First-principles data

C10H10Cl2N6O in P-1 / HSE06 / calculated energy band gap 4.46 eV
CsInHfF6 in P312 / r²SCAN / V_zz at the F nucleus 2.53 ×10²¹ V/m² / fluorine electric field gradient (EFG) asymmetry parameter 0.51
Y2MnO2Se2 in Cmc21 / r2SCAN shifted to the HSE06 gap / static index of refraction (electronic only) 2.43 / optical permittivity ε_opt 5.92 / refractive index n (λ = 589 nm) 2.59 / long-wavelength Δn 0.127 / birefringence at 589 nm 0.198 / optical absorption edge at 1 μm⁻¹ (direct transitions only) 2.74 eV
K2CaV2O7 in P-1 / r²SCAN / bulk modulus K 34 GPa
Ti6MnIr5 in Cmmm / r²SCAN / V/N 14.6 A^3/atom
BaMnPtO6 in P312 / r²SCAN / V_zz at the Ba nucleus -8.75 ×10²¹ V/m² / barium electric field gradient (EFG) asymmetry parameter 0.00 / Ba quadrupolar coupling magnitude 49.9 MHz / highest nuclear quadrupole resonance frequency of barium 25.0 MHz / V_zz at the Mn nucleus 0.56 ×10²¹ V/m² / manganese electric field gradient (EFG) asymmetry parameter 0.00
ordered Rb0.5Li0.5HgF4 in P-1 / r²SCAN / mean Rb Bader volume 25.9 Å3 / mean Li Bader volume 3.4 Å3 / mean Hg Bader volume 16.9 Å3 / mean F Bader volume 15.9 Å3
Rb2SrThO4 in P2/m / r²SCAN / effective hole mass 6° away from the [10−1] direction 0.79 m_e / hole effective mass along [101] 7.2 m_e / b-axis hole mass m_h,b 8.2 m_e
Pr2PdGa12 in P4/nbm / r²SCAN / per-atom electron population of the occupied Pr(5d) states 2.2 / DOS-weighted average of E − E_F over occupied Pr 5d states -2.68 eV / per-atom electron population of the occupied Pd(4d) states 9.2 / DOS-weighted average of E − E_F over occupied Pd 4d states -4.30 eV / per-atom electron population of the occupied Ga(4s) states 1.0 / DOS-weighted average of E − E_F over occupied Ga 4s states -6.64 eV
Mo3SCl7 in Cm / r2SCAN+U+rVV10 / V/N 23.6 A^3/atom
KCu2P2S6 in C2/m / r2SCAN+rVV10 / energy above the convex hull 73 meV atom⁻¹ / cohesive energy of the solid 3.65 eV per atom / mass density 2.69 g/cm3
CdSbAt in P21/m / r2SCAN+rVV10 / V/N 39.0 A^3/atom